DFT results

According to GLLB-SC, alpha-rhombohedral B (+2.4% biaxial strain parallel to (112̄0)) has a CBM effective mass of 0.55 mₑ. When unstrained B (β-rhombohedral, R-3m) is measured, the electron mass is 4.5 m_e. At the HSE06 level, PbSiO₃ (Pm3̄m) shows a ΔEf of -1.83 eV atom⁻¹. When PbSiO3 (alamosite, P2/c) is measured, the formation enthalpy is -273.83 kcal/mol. According to PBEsol+DMFT, Li2MgNi3H9 (P-3m1) has a maximum PM-phase persistent d-shell moment of 0.048 μB, a max. instantaneous d moment of 0.934 μB and a mass enhancement m*/m of 1.162. At the HSE06 level, BaSeI (Immm) shows a theoretical density of 4.555 g/cm³, a mean NN distance of 3.079 angstrom, a lattice parameter a of 4.667 angstrom, a b-axis lattice constant of 6.827 angstrom, a lattice parameter c of 15.71 angstrom and an average I-site bond length (4 nearest neighbors) of 3.538 angstrom. According to r2SCAN+D3(BJ), Nb₂Sn₂S₇Se (P3m1) has a ΔEf of -0.70 eV atom⁻¹. According to r2SCAN+rVV10, CoCu₃ (Pm3̄m) has a magnetization M of 0.43 Bohr magnetons per atom. At the PET-OMAD-S (machine-learned potential) level, CuNi₂AuIn₂ (Cmmm) shows a V/N of 16.7 Å^3/atom. At the PBEsol+DMFT level, CuNi5Sb2 (I4/mmm) shows a maximum PM-phase persistent d-shell moment of 0.132 μB, a max. instantaneous d moment of 0.984 μB and a mass enhancement m*/m of 1.481. At the TASK level, Se2S (P1) (-3.6% biaxial strain in the (001) plane, other dimensions held) shows a computed Eg^dir of 2.182 eV. According to N12, TaW2Pb (Ama2) has a V/N of 17.6 Å^3/atom. According to r2SCAN+SOC, Ta₂Ge (I4/mmm) (fixed Ta₂Sn cell) has an electronic DOS in a window of about ±0.2 eV centered on the Fermi energy of 0.411 states/eV per atom and a mean Fermi velocity ⟨vF⟩ of 5.335 10⁵ m/s. According to r2SCAN, Na₆AsPS₈ (Pm) (under uniaxial strain of +2% in the [001] direction) (remark: doubtful) has a CBM effective mass of 1.99 mₑ. At the mBEEF level, YWF6 (Fm-3m) shows a ΔEf of -2.97 eV atom⁻¹. According to rVV10, V₅MnFe₄ (P4/mmm) has a V/N of 12.0 Å^3/atom. At the MACE-MPA-0 (machine-learned potential) level, V₃Si₅C₈ (P3m1) shows an elastic constant C44 of 70.27 GPa, a polycrystalline Poisson's ratio ν (Hill average) of 0.292, an aggregate compressional wave velocity VP of 8.975 km s⁻¹, a vt (polycrystal) of 4.861 km s⁻¹ and a Debye temperature from elastic constants of 726.6 K. At the PBEsol level, Fe₅Al₃ (Cmmm) (+1.5% [001] uniaxial strain, lateral dimensions fixed) shows a mean NN distance of 2.427 angstrom, a shortest Fe nearest-neighbour distance of 2.419 angstrom and a longest Fe–neighbour distance in the first coordination sphere of 2.926 angstrom.